Simulation summary

Q: What does r2SCAN on r2SCAN+rVV10 geometries give for a surface Ru atom (bonded to 9 Ru, and to Cl and W of the adsorbate; 0.1 Å above the adsorbate-free surface's top heavy atom; one of 2 alike) beside reacted WCl6 (split into Cl4W (on Ru) and 2 × Cl (on Ru)) on Ru(0001) (clean surface) (coverage 0.99 per nm²) (remark: other products may be lower)?
A: The ground-state Bader charge of Ru is 0.01 e, the Q_Bader of Ru (final state, incl. core-hole charge) is -0.27 e and the initial-state Ru 3d5/2 CLS range over like atoms (max − min) is 0.06 eV.